Si (elemental silicon), F–B complex (F_i–B_Si), charge state 0, C1 symmetry, close to Cs | r²SCAN | average F–Si bond length (2 bonds of the defect F, 64-site supercell, single k-point): 1.750 angstrom | average B–Si bond length (2 bonds of the defect B, 64-site supercell, single k-point): 2.043 angstrom | net μ_spin: 0 Bohr magnetons